Task: estimate the rev-vdW-DF2 result for the sublimation 1/2 Zn2(C5Me5)2(s) → ZnC10H15(g) (P-1 phase, molecular solid, 2 formula units in each primitive cell) (remark: this method missed its lab check on differences between like compounds; this functional's sublimation energies depend on the pseudopotentials).
Answer: electronic energy change on sublimation (no vibrational terms) 218.3 kJ/mol and ΔH_sub(298 K) 212.6 kJ/mol

Q: What does r²SCAN-D4//rev-vdW-DF2 give for the sublimation Al2(C2H6NO)2(Et)4(s) → Al2(C2H6NO)2(Et)4(g) (C2H6NO has SMILES NCC[O-]) (P21/c phase, molecular solid, 2 formula units in each primitive cell) (remark: the same calculation in rev-vdW-DF2 missed its lab check on differences between like compounds)?
A: The electronic energy change on sublimation (no vibrational terms) is 146.8 kJ/mol, the ΔH_sub(298 K) is 142.2 kJ/mol and the change in D4 dispersion energy on sublimation (static, gas minus crystal) is 71.0 kJ/mol.

Task: estimate the r²SCAN-D4//rev-vdW-DF2 result for the sublimation 1/4 Zn4(OtBu)4(Et)4(s) → ZnC6H14O(g) (molecular solid with P-1 symmetry, 2-formula-unit primitive cell, idealized ordered version of a disordered crystal) (remark: the same calculation in rev-vdW-DF2 missed its lab check on differences between like compounds).
Answer: electronic energy change on sublimation (no vibrational terms) 164.2 kJ/mol and estimated sublimation enthalpy ΔH_sub at 298 K (static ΔE_sub − 2RT) 159.2 kJ/mol

Task: estimate the PBE0-D4//rev-vdW-DF2 result for the sublimation 1/2 Al2(C5H9O2)2(C4H9)4(s) → AlC13H27O2(g) (C5H9O2 has SMILES [O-]CC1CCCO1, C4H9 has SMILES [CH2-]C(C)C) (molecular crystal, SG P-1, 1 f.u./primitive cell) (remark: the same calculation in rev-vdW-DF2 missed its lab check on differences between like compounds).
Answer: electronic energy change on sublimation (no vibrational terms) 157.3 kJ/mol and estimated sublimation enthalpy ΔH_sub at 298 K (static ΔE_sub − 2RT) 152.3 kJ/mol